Simulation summary

Compound  Space group  Theory  Remark  Result
P63/mcm Ti5Si3(10-10) on C2/m TaSb2(001)  -  r2SCAN+rVV10  -  ideal work of separation 3.52 J/m²; minimum interfacial distance 2.54 Å; contact potential difference Φ(film) − Φ(substrate) -0.0213 eV
BeTe(110) [F-43m]/SrZnF4(001) [I41/a] interface, coincidence cell 2  -  r2SCAN+rVV10  -  ideal work of separation 0.949 J/m²; minimum interfacial distance 1.54 Å; interface dipole barrier 0.613 eV
BiTaO4(010) [Pnna]/GdTaO4(001) [P2/c] interface  -  r2SCAN+rVV10  -  ideal work of separation 0.465 J/m²; minimum interfacial distance 2.59 Å; interface dipole barrier -0.325 eV
SiO2(001) [P41212]/Sc4C3(100) [I-43d] interface  -  r2SCAN+rVV10  -  minimum interfacial distance 1.79 Å
InGaSb2(100) [P-4m2] [zincblende (110)]/AgGaTe2(101) [I-42d] interface  -  r2SCAN+rVV10  -  ideal work of separation 0.553 J/m²; minimum interfacial distance 2.64 Å; interface dipole barrier -0.279 eV
Au(100) [Fm-3m]/Y2Si2O7(110) [C2/m]  -  r2SCAN+rVV10 with HSE06 band edges  this method failed a lab check: a barrier's change between two metals on one substrate  φ_Bn 3.20 eV; φ_Bp 3.42 eV
R-3m Ge4As2Te7(0001) on I41/a HfGeO4(001)  -  r2SCAN+rVV10  -  ideal work of separation 0.336 J/m²; minimum interfacial distance 3.28 Å; interface dipole barrier -0.250 eV
F-43m BAs(110) on C2/c BiVO4(110)  -  r2SCAN+rVV10  -  ideal work of separation 0.746 J/m²; minimum interfacial distance 1.41 Å; interface dipole barrier 0.891 eV
YMg(100) [Pm-3m]/ZnSnAs2(100) [I-42d] interface  -  r2SCAN+rVV10  -  minimum interfacial distance 2.58 Å; interface dipole barrier -1.22 eV
CoNi2 intermetallic  Cmcm, No. 63  r2SCAN meta-GGA  -  mass density 9.21 g cm⁻³; ΔE vs. competing phases 14 meV atom⁻¹; cohesive energy E_c 4.68 eV per atom; total density of states (TDOS) at E_F 0.88 per eV per atom
Ga–InAlAs2(001) interface  -  r2SCAN with HSE06 band edges  this method failed a lab check: a barrier's change between two contacts on one III–V crystal; this method failed a lab check: a barrier's change between two nitrides or other such compounds on Si or Ge  φ_Bn 0.658 eV; φ_Bp 0.703 eV
β-AlGa0.5In0.5O3/β-Al0.75In0.5Ga0.75O3 heterojunction, (010) orientation, at the in-plane lattice constant of β-In0.5Ga1.5O3  -  a dielectric-dependent hybrid+SOC  -  conduction band step from the first layer to the second layer -0.0787 eV; calculated E_g(first layer) 5.00 eV; calculated E_g(second layer) 4.87 eV
Ag(100) [Fm-3m]/SrAs(10-10) [P-62m]  -  r2SCAN+rVV10 with HSE06 band edges  this method failed a lab check: a barrier's change between two metals on one substrate  φ_Bn -0.0262 eV; φ_Bp 0.598 eV
Pnma Cs2S(001) on Pnma CaSnO3(010)  -  r2SCAN+rVV10  -  ideal work of separation 0.796 J/m²; minimum interfacial distance 2.56 Å; interface dipole barrier -2.12 eV
Ba2Nb5O9(001) [P4/mmm]/Ti2AlC(0001) [P63/mmc] interface  -  r2SCAN+rVV10  -  ideal work of separation 2.46 J/m²; minimum interfacial distance 2.10 Å; contact potential difference Φ(film) − Φ(substrate) -1.74 eV
Bi(0001) deposited on BaO-terminated cubic perovskite-structured BaZrO3(001)  -  r2SCAN+rVV10  this method failed a lab check: a work of adhesion's change between two substrates  ideal work of separation 0.390 J/m²; min(W_sep, 2γ_metal) 0.392 J/m²; Young–Dupré contact angle 74.9 degrees